{"formula": "AlBNP", "sg": "P3m1, #156", "xc": "GGA-PBEsol", "lowest optical phonon at the zone centre (negative if imaginary) [cm⁻¹]": 178.2}
{"formula": "MgH4ZnO4", "sg": "P2/m, #10", "case": "under biaxial strain of -1.2% in the (100) plane", "xc": "PBE+D3(BJ)", "energy relative to the unstrained cell [meV/atom]": 1.775, "mean in-plane stress, positive in tension [GPa]": -2.564}
{"formula": "Sn2CdZn3O8", "sg": "Pm, #6", "case": "-1.2% uniaxial deformation along [001]", "xc": "GGA-PBEsol", "hole mass (harmonic mean over directions) [m_e]": 1.305, "energy relative to the unstrained cell [meV/atom]": 0.662, "uniaxial stress, positive in tension [GPa]": -1.496}
{"formula": "CrRbF5", "sg": "P1, #1", "xc": "r²SCAN", "net magnetic moment [μB per atom]": 0.00}
{"formula": "Zn3Cd3MgSe7", "sg": "R3m, #160", "case": "under biaxial strain of +1.5% in the (0001) plane", "xc": "GGA-PBEsol", "strain normal to the (0001) plane [%]": -1.155}
{"formula": "ZrSi3C2Ge2", "sg": "R3m, #160", "xc": "r²SCAN", "remark": "doubtful: it includes the strain energy of another functional's geometry", "formation energy [eV per atom]": 0.14}
{"formula": "ordered Hf0.5Ti0.5Si", "sg": "Cmmm, #65", "xc": "GGA-PBE", "volume [Å³ per atom]": 16.2}
{"formula": "ordered Sn0.125Si0.875C", "sg": "Pm, #6", "xc": "GFN1-xTB (tight binding)", "hole mass (harmonic mean over directions) [m_e]": 1.151}
{"formula": "SnWO4", "sg": "P4/mmm, #123", "case": "under biaxial strain of -2.4% in the (110) plane", "xc": "GGA-PBE", "strain normal to the (110) plane [%]": 0.959}
{"formula": "B2 TiNi", "sg": "Pm-3m, #221", "experiment": "band gap = 0 eV (austenite, metallic, no gap)", "xc": "LDA+SOC", "calculated band gap [eV]": 0.00}
{"formula": "NiMnP", "sg": "P-62m, #189", "case": "under biaxial strain of -3.6% in the (0001) plane", "xc": "LDA", "lattice constant a [Å]": 5.516, "lattice constant c [Å]": 3.477, "density [g/cm³]": 7.863, "mean distance to the nearest neighbour [Å]": 2.173, "shortest distance from Mn to its first shell of neighbours [Å]": 2.280, "longest distance from Mn to its first shell of neighbours [Å]": 2.643}
{"formula": "beta-GeTe", "xc": "HSE06@PBE", "calculated smallest direct gap [eV]": 0.355}